Computed values

At the DFT-r2SCAN level, the (11-20) surface of MgCdZn2Te4 (P3m1, trigonal) (6.6 Å thick) shows a surface energy of 0.28 J/m2.
At the DFT-HSE06 level, MgHg3STe3 (Pm, monoclinic) shows a hole mass (harmonic mean over directions) of 0.295 m_e.
According to DFT-PBEsol, a Zn dopant on an Al site (Zn_Al) (site 3 of 3) in Sc2InAl3N6 (Pmm2, orthorhombic) (1/12 substitution) has a substitution energy of 3.99 eV.
At the DFT-r2SCAN level, a neutral Zn-site vacancy (V_Zn) in Fe2ZnAl (P4/mmm, tetragonal) (calculated in a cell of 32 atoms) shows a mean outward shift of the defect site's first shell of neighbours of -0.057 Å and a largest shift of a host atom of 0.241 Å.
At the DFT-PBEsol level, the (10-10) surface of Ti2RuAl3 (P63/mmc, hexagonal) (4.4 Å thick) shows a density of states within about 0.2 eV of the Fermi level of 1.299 states/eV per atom.
According to PET-OMat-S (machine-learned potential), Sc2Hf3Zr3N8 (Fmmm, orthorhombic) has a shear modulus (Hill average) of 153.6 GPa, a Young's modulus (Hill average) of 378.5 GPa, a highest zone-centre vibration of the computed cell of 533.9 cm⁻¹, an energy of mixing from ScZr3N4 and ScHf3N4 in the Pm-3m structure of -1.943 meV/atom, a Poisson's ratio (Hill average) of 0.232 and a longitudinal speed of sound in a polycrystal of 7.031 km/s.
At the r²SCAN+rVV10 level, neutral antisite Se on the Pt sublattice (Se_Pt) in TaPtSe2Te2 (P-3m1, trigonal) (calculated in a cell of 24 atoms) shows a density of states within about 0.4 eV of the Fermi level of 0.356 states/eV per atom.
According to DFT-PBEsol, a neutral At-site vacancy (V_At) (site 3 of 3) in Li3LaAt6 (C2, monoclinic) (calculated in a cell of 30 atoms) has a net spin moment of the cell of 1 μB and a largest spin moment on one atom of 0.237 μB.
At the DFT-PBEsol level, a Fe dopant on a Co site (Fe_Co) in TiVMoCo (P4mm, tetragonal) (1/8 substitution) shows a density of states within about 0.4 eV of the Fermi level of 0.971 states/eV per atom, a spin polarisation near the Fermi level of 2.35 %, a net spin moment of the cell of 2.389 μB and a largest spin moment on one atom of 0.680 μB.
According to PBEsol+DMFT, TiPtCu4 (F-43m) has a largest lasting moment of a d shell in the paramagnet of 0.102 μB and a largest instantaneous moment of a d shell of 1.647 μB.
According to DFT-PBEsol, a neutral Ni-site vacancy (V_Ni) in beta-NiC2O4 (calculated in a cell of 28 atoms) (remark: not the ground state) has a theoretical gap between filled and empty levels of 0.000 eV.
According to BEEF-vdW, the (11-20) surface of Au4In3Sb3 (P3m1, trigonal) (9.1 Å thick) has a work function of 4.50 eV.